PBEsol on HSE06 geometries run on HfO2 (Pca21), point defect C_O, charge +3, spin 1/2, on the O site with 4 Hf at a mean 2.18 Å, about C1 symmetry, nucleus: O with 1 C at 1.39 Å and 3 Hf at 2.15 to 2.44 Å, 1.39 Å from the atom with the most spin (remark: the electron may be partly the host's own) finished: isotropic ¹⁷O HFCC = -4.04 MHz, anisotropic ¹⁷O hyperfine coupling constant b (A∥ = a + 2b) = -15.2 MHz, quadrupolar coupling constant χ of oxygen-17 = -6.20 MHz, spin-up minus spin-down electron count in the atom's Voronoi cell = 0.095 electrons
PBEsol on HSE06 geometries run on alpha-quartz SiO2 (P3221), point defect Mg_Si, charge -1, spin 1/2, about C1 symmetry, nucleus: O with 1 Si at 1.57 Å and 1 Mg at 1.88 Å, 2.76 Å from the atom with the most spin (remark: HSE06, which gave the structure, may spread the hole too far) finished: isotropic ¹⁷O HFCC = -13.1 MHz, anisotropic ¹⁷O hyperfine coupling constant b (A∥ = a + 2b) = -33.2 MHz, quadrupolar coupling constant χ of oxygen-17 = 3.34 MHz, spin-up minus spin-down electron count in the atom's Voronoi cell = 0.224 electrons
hybrid DFT (HSE06) run on α-Al2O3 (R-3c), C on Al's site next to interstitial O, charge 0, spin 1/2, about C1 symmetry, nucleus: O with 1 C at 1.32 Å and 2 Al at 1.93 to 1.98 Å, 3.45 Å from the atom with the most spin (remark: this charge is never the stable one) finished: isotropic ¹⁷O HFCC = -6.31 MHz, anisotropic ¹⁷O hyperfine coupling constant b (A∥ = a + 2b) = -6.30 MHz, spin-up minus spin-down electron count in the atom's Voronoi cell = 0.031 electrons, l = 0 projected spin population in the atom's PAW sphere = 0.001 electrons, spin-up minus spin-down p occupation in the atom's PAW sphere = 0.026 electrons